Compound & Symmetry & Theory & Worst-axis ρ$_{0λ}$ [×10⁻¹⁶ Ω m²] \\
\hline
Ca$_{2}$In$_{3}$ & Fdd2 & r2SCAN & 33.3 \\
CeNiGa & P$\bar{6}$2m & r2SCAN & 51.4 \\